Calculated properties

Cl diffusion along the coherent interface of Rh(111) with Ru(0001), 1:1 surface unit cells, twist angle 0°, in-plane strain in Ru of -0.6% and -0.6%
functional: DFT (PBEsol)
remark: the same calculation in r2SCAN missed its lab check; an idealized interface
migration barrier of the Cl_Rh–V_Rh complex in the [-101] direction: 2.35 eV
migration barrier of the Cl_Rh–V_Rh complex in the [1-21] direction: 2.35 eV
chlorine interstitial or interstitialcy migration barrier in the [-101] direction: 1.41 eV
chlorine interstitial or interstitialcy migration barrier in the [1-21] direction: 1.41 eV